## 4H-SiC, S_{C}–Ti_{Si} complex, polytype 4H, total charge Q = 0, local symmetry C_3v
RPBE at r2SCAN's lattice results
mean S–Si distance (defect S to 3 Si neighbours): 2.171 Å